Crystal & System & Method & Remark & Energy of mixing from SnGeSe2 and SnGeS2 as such sheets [meV/atom] \\
\hline
Sn$_{2}$Ge$_{2}$SeS$_{3}$ & two-dimensional (2D) nanosheet & rev-vdW-DF2 & - & 12.75 \\
Sn2Ge2Se3S & sheet & LDA & doubtful: it includes the strain energy of another functional's geometry & -6.799 \\